(010) orthorhombic Ni$_5$Si surface (Cmmm), 15.3 Å thick layer
functional: hybrid DFT (HSE06)
remark: doubtful
vacuum work function: 4.66 eV

orthorhombic Sr$_2$Ta$_2$O$_7$ (Cmcm)
functional: DFT-PBEsol
enthalpy of formation: -3.15 eV per atom

Hf4AlGe7 (C2), neutral Ge-on-Al antisite, 48-atom cell
functional: DFT (r2SCAN)
remark: doubtful: the result may have an error that comes from the set-up or the analysis
average outward displacement of the defect's nearest neighbors: 0.017 angstrom

In3P2O8 (I-43d), S substituting for P, 1 in 8
functional: DFT-PBEsol
computed maximum gap around the Fermi energy: 2.915 eV
computed gap between the highest occupied and lowest unoccupied levels: 0.000 eV

GeS, N incorporated on the S sublattice in a sheet, 3.7% N doping
functional: DFT (LDA)
remark: doubtful: a missing or small moment may come from starting with too little spin, or none
computed maximum gap around the Fermi energy: 1.839 eV
computed gap between the highest occupied and lowest unoccupied levels: 0.000 eV

(100) tetragonal Ca$_2$AsH surface (P4/nmm), 8.7 Å thick layer
functional: PBEsol+D4+SOC
γ$_{surf}$: 0.75 J m⁻²

tetragonal LaPtAuSi$_2$ (P4/nmm)
functional: PET-OMat-S (machine-learned potential)
enthalpy of formation: -0.96 eV per atom

Ge4SeSTe2, two-dimensional (2D) nanosheet
functional: DFT-PBEsol
computed E$_g$: 0.60 eV